Ba₂AuIn₃ intermetallic in Cm, +3% biaxial strain in the (001) plane, other dimensions held; r2SCAN meta-GGA; minimum optical phonon frequency ω_min at the Γ point (imaginary modes negative) 22.74 cm⁻¹
TaZnGaMg in I-4m2, on the lattice of TaZnGaAl; MACE-MPA-0 (machine-learned potential); minimum optical phonon frequency ω_min at the Γ point (imaginary modes negative) 121.7 cm⁻¹
silver mercury tin selenide Ag₂HgSnSe₄ in I4̄2m; DFT (PBEsol); minimum optical phonon frequency ω_min at the Γ point (imaginary modes negative) 20.49 cm⁻¹
TaW₄ intermetallic in R3̄m; EAM (force field); minimum optical phonon frequency ω_min at the Γ point (imaginary modes negative) 138.1 cm⁻¹
Pb₂HgSSe₂ in P3m1, on the lattice of Cd2HgSSe2; DFT (PBEsol) (remark: doubtful: a control may not isolate what it is meant to, or may not be quite as described); minimum optical phonon frequency ω_min at the Γ point (imaginary modes negative) -28.20 cm⁻¹
TaPtS3Se in P3m1; HSE06+D3(BJ); minimum optical phonon frequency ω_min at the Γ point (imaginary modes negative) 23.51 cm⁻¹
zincblende zinc monoselenide, +3% uniaxial strain along [001], other dimensions held; DFT-LDA; minimum optical phonon frequency ω_min at the Γ point (imaginary modes negative) 206.9 cm⁻¹
lithium scandium bismuth telluride Li₂ScBiTe₄ in P2/m; HSE06 hybrid DFT; minimum optical phonon frequency ω_min at the Γ point (imaginary modes negative) 35.67 cm⁻¹
Sn₂Si₂CGe₃ in Amm2, at 2 GPa; DFT (PBEsol); minimum optical phonon frequency ω_min at the Γ point (imaginary modes negative) 36.60 cm⁻¹
Mg₂SiO₄ (dimagnesium silicate) in Fd3̄m; r2SCAN meta-GGA; minimum optical phonon frequency ω_min at the Γ point (imaginary modes negative) 209.7 cm⁻¹; average ε∞ 2.901; mean long-wavelength refractive index 1.703; birefringence (ne − no) 0.000 [experiment: Mg2SiO4 (forsterite, Pnma): size of the birefringence 0.035 (at 589 nm); Mg2SiO4 (olivine): refractive index 1.651 (at 589 nm, mean index)]
Mg₄TeSe₃ in Pm3̄m, +2% biaxial strain in the (111) plane; r2SCAN meta-GGA; minimum optical phonon frequency ω_min at the Γ point (imaginary modes negative) 58.31 cm⁻¹
NiAuBi2 in P-3m1; HSE06 hybrid DFT (remark: doubtful: differences from other cells or methods may come from unequal k-meshes, smearings or other settings); minimum optical phonon frequency ω_min at the Γ point (imaginary modes negative) 76.37 cm⁻¹
Zr₂Sn intermetallic in Cmmm; DFT (PBEsol); minimum optical phonon frequency ω_min at the Γ point (imaginary modes negative) 92.46 cm⁻¹
cubic BAs in F-43m, -0.8% uniaxial strain along [110]; GFN1-xTB (tight binding); minimum optical phonon frequency ω_min at the Γ point (imaginary modes negative) 703.9 cm⁻¹
barium ruthenium zinc oxide Ba₂RuZnO₆ in Fm3̄m, -2% uniaxial strain along [111]; r2SCAN meta-GGA (remark: not the ground state); minimum optical phonon frequency ω_min at the Γ point (imaginary modes negative) 119.0 cm⁻¹
B19 MoPt, +3.6% shear strain between [010] and [001]; HISS; minimum optical phonon frequency ω_min at the Γ point (imaginary modes negative) 101.5 cm⁻¹
ZrCuSn intermetallic in P6̄m2; PET-OMat-S (machine-learned potential); minimum optical phonon frequency ω_min at the Γ point (imaginary modes negative) 83.25 cm⁻¹
yttrium scandium selenide YScSe₂ in P4/mmm; DFT (PBEsol); minimum optical phonon frequency ω_min at the Γ point (imaginary modes negative) 56.60 cm⁻¹
Mg₂Si (dimagnesium silicide) in Fm3̄m, at 6 GPa; DFT-LDA; minimum optical phonon frequency ω_min at the Γ point (imaginary modes negative) 292.8 cm⁻¹
strontium silver gallium germanide SrAg₂GaGe in I4mm; DFT (PBEsol); minimum optical phonon frequency ω_min at the Γ point (imaginary modes negative) 48.49 cm⁻¹; e-ph resistivity at 300 K (I ∥ ab) 22.43 μΩ-cm; phonon-limited resistivity along the c axis at 300 K 10.55 μΩ-cm; e-ph coupling constant 0.425; electronic MFP λe (T = 300 K) 8.819 nm
CrZnAl2 in I-4m2; optPBE-vdW; minimum optical phonon frequency ω_min at the Γ point (imaginary modes negative) 171.9 cm⁻¹
TiNi₂In intermetallic in Fm3̄m; DFT (PBEsol); minimum optical phonon frequency ω_min at the Γ point (imaginary modes negative) 115.8 cm⁻¹
sodium rubidium oxide NaRbO₂ in Imm2; MACE-MPA-0 (machine-learned potential); minimum optical phonon frequency ω_min at the Γ point (imaginary modes negative) 117.3 cm⁻¹
SnTiS₂Se₂ in P3m1, at 8 GPa; rVV10; minimum optical phonon frequency ω_min at the Γ point (imaginary modes negative) 28.01 cm⁻¹